First-principles data

a regular Si-O bond near the interface of SiO2 on Si0.75Ge0.25(001) strained to Si, 0.6 Å into the Si0.75Ge0.25 from interface 1, total charge 0, reaction: Si-O + H2 → Si-H + H-O by r2SCAN + transition-state theory with a kT/h prefactor (remark: one path at one site in one model; not checked against measurements) → log10 of the backward rate constant in s⁻¹, including ZPE correction, at 125 °C 7.1, log10 of the backward rate constant in s⁻¹, including ZPE correction, at 400 °C 9.7
C dangling bond with three Si back bonds near the interface of SiO2 on 4H-SiC{0001} polar faces, 0.8 Å into the 4H-SiC from interface 2, the C face, (000-1), of 4H-SiC against SiO2, total charge +1, reaction: among the atoms of C-H + H in a bond of the channel, a step that breaks C-H and Si-H and forms C-H and C-Si by HISS + transition-state theory with a kT/h prefactor (remark: one path at one site in one model; a more direct path may be much lower; the products have a lower arrangement; the same calculation in HSE06 missed its lab check) → log10 of the backward rate constant in s⁻¹, including ZPE correction, at 125 °C 2.0, log10 of the backward rate constant in s⁻¹, including ZPE correction, at 400 °C 6.7
silicon dangling bond back-bonded to one oxygen and two germanium atoms near the interface of HfO2/SiO2 on Si0.75Ge0.25(001) biaxially strained to match silicon, 0.4 Å into the Si0.75Ge0.25 from interface 4, the lower (001) face of Si0.75Ge0.25 against SiO2, total charge +1, reaction: Si-H + H on an anion → bare Si + H2 by r2SCAN + transition-state theory with a kT/h prefactor (remark: one path at one site in one model; the same calculation in HSE06 missed its lab check) → log10 of the backward rate constant in s⁻¹, including ZPE correction, at 125 °C 5.8, log10 of the backward rate constant in s⁻¹, including ZPE correction, at 400 °C 9.0
a Si dangling bond (backed by two Si and one O) near the interface of SiO2 on Si(001), 1.2 Å into the Si from interface 1, total charge 0, reaction: Si-H + HF → Si-F + H2 by HISS + transition-state theory with a kT/h prefactor (remark: one path at one site in one model; not checked against measurements) → log10 of the backward rate constant in s⁻¹, including ZPE correction, at 125 °C -19.0, log10 of the backward rate constant in s⁻¹, including ZPE correction, at 400 °C -5.7
oxygen vacancy near the a-HfO2/a-In3GaZn2O8 interface, 6.3 Å into the amorphous In3GaZn2O8 from interface 2, total charge +1, reaction: H in the O vacancy → the vacancy + H on a nearby anion by r2SCAN + transition-state theory with a kT/h prefactor (remark: one path at one site in one model; the products have a lower arrangement; not checked against measurements) → log10 of the backward rate constant in s⁻¹, including ZPE correction, at 125 °C 0.0, log10 of the backward rate constant in s⁻¹, including ZPE correction, at 400 °C 5.5